Calculated properties

When ZnYInGeN4 (#5) is calculated with HSE06 (remark: doubtful: it includes the strain energy of another functional's geometry), the mixing enthalpy with respect to I-42m ZnY2GeN4 and I-42m ZnIn2GeN4 is -17.18 meV/atom.